[PET-OMat-S (machine-learned potential)] trigonal NaGeBiTe₃ (P3m1, #156): bulk modulus = 31 GPa
[PET-MAD-S 1.6 (machine-learned potential)] rhombohedral Na₂AgTlF₆ (R3, #146): bulk modulus = 42 GPa
[DFT (PBEsol)] tetragonal BeZn₄S₃Se₂ (I4̄m2, #119): bulk modulus = 73 GPa
[MACE-MPA-0 (machine-learned potential)] tetragonal ScTaCo (P4/nbm, #125): bulk modulus = 128 GPa
[PET-OMat-S (machine-learned potential)] triclinic Zr₁₀MnW (P1̄, #2): bulk modulus = 91 GPa
[SevenNet-0 (machine-learned potential)] tetragonal CaCoAuSi₂ (I4̄m2, #119): bulk modulus = 97 GPa
[PET-MAD-S 1.6 (machine-learned potential)] orthorhombic Ba₂SrZn₃In₉ (Fmm2, #42): bulk modulus = 44 GPa
[DFT (PBEsol)] orthorhombic Hf₂Mn₂N (Cmmm, #65): bulk modulus = 172 GPa
[DFT (PBEsol)] tetragonal BaZrN₂ (I4̄2d, #122): bulk modulus = 86 GPa
[MACE-MPA-0 (machine-learned potential)] Rh4NiCu5 (P3m1): bulk modulus = 176 GPa
[EAM (force field)] tetragonal Fe₅Pt₄Ni₄ (I4/m, #87): bulk modulus = 183 GPa
[SevenNet-0 (machine-learned potential)] BeMn3Te4 (P-4m2) (remark: not the ground state): bulk modulus = 42 GPa